Simulation summary

compound & system & functional & remark & W 4f7/2 binding energy (referenced to the Fermi level, calibrated to one measured line) [eV] & W 4f7/2 CLS relative to the substrate component [eV] \\
\hline
clean W(110) surface & surface W atom (bonded to 10 W, and to O of the adsorbate; 0.1 Å above the adsorbate-free surface's top heavy atom) beside intact adsorbed SiMe3(OMe), adsorbed at an areal density of 0.88/nm² & PBEsol ΔSCF on r2SCAN+rVV10 geometries & its lab check passed, but had no case like this & 31.40 & 0.01 \\